| crystal | symmetry | method | remark | result |
|---|---|---|---|---|
| CoPt₂Cu (0001) | R3̄m, no. 166 | RPBE | on the Cu side of (0001), nearest to Cu | barrier to splitting gaseous O2 in RPBE 0.01 eV |
| LN-type zinc metastannate | - | an optimally tuned hybrid (PBE-based, with a spin-orbit correction) | - | calculated excess of the least direct gap over the band gap, by the optimally tuned hybrid 0.00 eV |
| Nb₂Rh₉Te₂ | I4mm, no. 107 | r²SCAN | - | density 10.56 g/cm³; cohesive energy 5.58 eV/atom; states at Fermi level 0.664 per eV per atom |
| Ba₄Ge₃O₁₀ | C2/c, no. 15 | r²SCAN | - | density 5.37 g/cm³; energy above competing phases 39 meV/atom; cohesive energy 5.39 eV/atom |